Computed values

compound, space group, functional, remark, result
Pnma NiGe(101) on P2/c GdTaO4(010), -, r²SCAN+rVV10, -, minimum atom–atom distance between film and substrate 1.98 angstrom; interface dipole Δ 0.773 eV
"AgInSe2 (110) [I-42d]/RbH (100) [Fm-3m], coincidence cell 3", -, r²SCAN+rVV10 with HSE06 band edges, -, valence band offset Ev(AgInSe2) − Ev(RbH) -0.411 eV; conduction band offset Ec(AgInSe2) − Ec(RbH) -3.43 eV
NaCl (100) [Fm-3m]/BaTiO3 (100) [P4mm] junction, -, r²SCAN+rVV10, -, work of separation (WoS) 1.13 J/m2; minimum atom–atom distance between film and substrate 2.50 angstrom; interface dipole Δ -0.0876 eV
LaGa2 (10-12) [P6/mmm]/ZnSnSb2 (110) [I-42d] junction, -, r²SCAN+rVV10, -, minimum atom–atom distance between film and substrate 2.46 angstrom; interface dipole Δ -1.78 eV
Fm-3m NiO(100) on Pnma LaAsTe(001), -, r²SCAN+rVV10, -, work of separation (WoS) 0.914 J/m2; minimum atom–atom distance between film and substrate 2.47 angstrom; interface dipole Δ -0.345 eV
Si2CN4 (100) [Aea2]/CaO2 (001) [I4/mmm], -, r²SCAN+rVV10 with HSE06 band edges, -, valence band offset Ev(Si2CN4) − Ev(CaO2) 1.00 eV; conduction band offset Ec(Si2CN4) − Ec(CaO2) 1.66 eV
"P-3m1 La2O3(0001) on Fm-3m HfO2(110), fit 2", -, r²SCAN+rVV10 with HSE06 band edges, -, valence band offset Ev(La2O3) − Ev(HfO2) 0.314 eV; conduction band offset Ec(La2O3) − Ec(HfO2) 0.156 eV
Cu2ZnGeSe4 (101) [I-42m]/MoS2 (0001) [R3m] junction, -, r²SCAN+rVV10, -, work of separation (WoS) 0.239 J/m2; minimum atom–atom distance between film and substrate 3.33 angstrom; interface dipole Δ -0.0914 eV
Ba4Ta2O9 (10-12) [P6_3/m]/TiO2 (110) [P4_2/mnm], -, r²SCAN+rVV10 with HSE06 band edges, -, valence band offset Ev(Ba4Ta2O9) − Ev(TiO2) 0.507 eV; conduction band offset Ec(Ba4Ta2O9) − Ec(TiO2) 2.73 eV
orthorhombic CdGaON, "Pca2_1, orthorhombic", r²SCAN+rVV10, -, mass of Mg taken up in step 1 relative to initial sample mass 2.9 %
LaSi, Cmcm, r²SCAN+rVV10, -, work of adhesion Wad on MgO(001) (r2SCAN+rVV10) 0.55 J/m2; r2SCAN+rVV10 interface energy with MgO(001) 1.57 J/m2; Wad/W_coh with MgO(001) (r²SCAN+rVV10) 0.32
"HoHg (100) [Pm-3m]/Ru (10-11) [P6_3/mmc] junction, coincidence cell 2", -, r²SCAN+rVV10, -, work of separation (WoS) 4.25 J/m2; minimum atom–atom distance between film and substrate 2.60 angstrom; Φ(HoHg) − Φ(Ru) -1.67 eV
P-3m1 Ta2C(0001) on R-3m B6P(01-12), -, r²SCAN+rVV10 with HSE06 band edges, this method failed a lab check: a barrier's change between two metals on one substrate, n-SBH 1.13 eV; p-SBH 2.08 eV
MoS2 (0001) [P6_3/mmc]/BeO (0001)A [P6_3mc] junction, -, r²SCAN+rVV10, -, work of separation (WoS) 0.397 J/m2; minimum atom–atom distance between film and substrate 3.03 angstrom; interface dipole Δ -0.0406 eV
C2/m Zn2V2O7(021) on F-43m CdSe(110), -, r²SCAN+rVV10 with HSE06 band edges, -, valence band offset Ev(Zn2V2O7) − Ev(CdSe) -1.97 eV; conduction band offset Ec(Zn2V2O7) − Ec(CdSe) 0.0936 eV
SrZrO3 (010) [Pnma]/BaCu2O2 (001) [I4_1/amd] junction, -, r²SCAN+rVV10, -, work of separation (WoS) 2.48 J/m2; minimum atom–atom distance between film and substrate 1.97 angstrom; interface dipole Δ 0.889 eV
TiAl3 (001) [I4/mmm]/Ba2ZnO3 (001) [C2/c] junction, -, r²SCAN+rVV10, this method failed a lab check: work of separation, work of separation (WoS) 1.37 J/m2
"Au (111) [Fm-3m]/GaPO4 (10-12) [P3_121] junction, coincidence cell 2", -, r²SCAN+rVV10, this method failed a lab check: work of separation, work of separation (WoS) 0.707 J/m2
Zr3GeO8 (101) [I-42m]/AgGaTe2 (101) [I-42d] junction, -, r²SCAN+rVV10, -, work of separation (WoS) 0.773 J/m2; minimum atom–atom distance between film and substrate 1.83 angstrom
LaS (100) [Fm-3m] contact to La3TaO7 (001) [Cmcm], -, r²SCAN+rVV10 with HSE06 band edges, this method failed a lab check: a barrier's change between two metals on one substrate, n-SBH 0.623 eV; p-SBH 4.30 eV
Fm-3m PbS(110) on Pnma Ca2SiO4(100), -, r²SCAN+rVV10, -, work of separation (WoS) 0.684 J/m2; minimum atom–atom distance between film and substrate 2.36 angstrom; interface dipole Δ 2.27 eV
P63/mmc MoTe2(0001) on Pnma LaYO3(110), -, r²SCAN+rVV10, -, work of separation (WoS) 0.340 J/m2; minimum atom–atom distance between film and substrate 3.36 angstrom; interface dipole Δ 0.729 eV
PrHg (111) [Pm-3m]/Cs2O (0001) [R-3m] junction, -, r²SCAN+rVV10, -, minimum atom–atom distance between film and substrate 3.53 angstrom; interface dipole Δ 1.92 eV
Pm-3m ScPd3(100) on Fm-3m TiN(100), -, r²SCAN+rVV10, -, work of separation (WoS) 2.17 J/m2; minimum atom–atom distance between film and substrate 2.24 angstrom; Φ(ScPd3) − Φ(TiN) 1.89 eV
2D heterostructure WSe2/PbI2, -, r²SCAN+rVV10 with HSE06 band edges, -, conduction band offset Ec(WSe2) − Ec(PbI2) 0.737 eV
RuO2 (100) [P4_2/mnm]/SrN2O6 (110) [Pa-3] junction, -, r²SCAN+rVV10, -, minimum atom–atom distance between film and substrate 2.13 angstrom; interface dipole Δ 0.571 eV
Pbcn Mo2C(010) on P-3m1 Cs2PtC2(11-20), -, r²SCAN+rVV10 with HSE06 band edges, this method failed a lab check: a barrier's change between two metals on one substrate, n-SBH 0.759 eV; p-SBH 0.755 eV
orthorhombic calcium orthostannate, "Pbam, orthorhombic", r²SCAN, -, shear modulus of elasticity 71 GPa; Young modulus 181 GPa
Ge2Sb2Te5 (0001) [P-3m1]/HfO2 (100) [Pca2_1] junction, -, r²SCAN+rVV10, -, work of separation (WoS) 0.356 J/m2; minimum atom–atom distance between film and substrate 3.17 angstrom; interface dipole Δ -0.435 eV
LuRh2 (110) [Fd-3m] contact to Ca2Nb2O7 (110) [Fd-3m], -, r²SCAN+rVV10 with HSE06 band edges, this method failed a lab check: a barrier's change between two metals on one substrate, n-SBH 0.200 eV; p-SBH 2.73 eV
"R-3m PtCoO2(0001) on R-3m Y2C(10-14), fit 3", -, r²SCAN+rVV10, -, work of separation (WoS) 4.87 J/m2; minimum atom–atom distance between film and substrate 2.06 angstrom; Φ(PtCoO2) − Φ(Y2C) 2.23 eV
BaMg2P2 (10-11) [P-3m1]/BeO (10-10) [P6_3mc], -, r²SCAN+rVV10 with HSE06 band edges, -, valence band offset Ev(BaMg2P2) − Ev(BeO) 4.54 eV; conduction band offset Ec(BaMg2P2) − Ec(BeO) -3.30 eV